First-principles data

Q: What does vdW-DF-C09 give for Ag3Rb2KO6 (P2/m)?
A: The volume per atom is 17 Å3/atom.